Computed values

* tetragonal BNi2 (I4/mcm, tetragonal), (101) surface, slab thickness = 4.9 Å: PBE WF 4.94 eV
* Ag, slab model of the (0001) surface, ~7 Å thick: PBE WF 4.55 eV
* hexagonal GaMn3, (0001) surface, slab thickness = 6.3 Å: PBE (remark: not the ground state; doubtful) WF 4.54 eV
* niccolite (AsNi), (11-20) surface, slab thickness = 3.6 Å: PBEsol WF 4.67 eV
* orthorhombic GaNb2Rh (Pmmm, orthorhombic), (110) surface, slab thickness = 11.6 Å: PW91 WF 4.69 eV
* orthorhombic MoPt2 (Immm, orthorhombic), (001) surface, slab thickness = 8.3 Å: r2SCAN+rVV10 WF 5.55 eV
* tetragonal NbO4W (P-42_1m, tetragonal), (100) surface, slab thickness = 7.4 Å: r2SCAN WF 4.81 eV
* rhombohedral Bi2SiZn (R3m, rhombohedral), (11-20) surface, slab thickness = 6.8 Å: PBE WF 4.41 eV
* trigonal Al3CuTi (P3m1, trigonal), (11-20) surface, slab thickness = 4.2 Å: PBEsol WF 4.18 eV
* AsFe2I, substitutional Te impurity at the As site in a sheet, 11.1% Te-doped: PBE (remark: doubtful) WF 5.11 eV
* orthorhombic NiSe5Ta2, 2D sheet, number of layers: 1: PBE+D3(BJ) WF 4.91 eV
* gamma-CMo (P-6m2, hexagonal), (11-20) surface, slab thickness = 10.2 Å: PBE WF 4.21 eV [measured: CMo (phase not stated): work function = 3.8 eV]
* orthorhombic NiSiTi (Pnma, orthorhombic), (100) surface, slab thickness = 6.2 Å: PBE WF 4.60 eV
* hexagonal MoP (P-6m2, hexagonal), (11-20) surface, slab thickness = 11.2 Å: LDA WF 4.83 eV
* trigonal AgNiSn2 (P-3m1, trigonal), (10-10) surface, slab thickness = 3.6 Å: PBE WF 4.29 eV
* monoclinic HfS4V (P2/c, monoclinic), 2D sheet, thickness of 2 layers: PBE+D3(BJ) WF 5.81 eV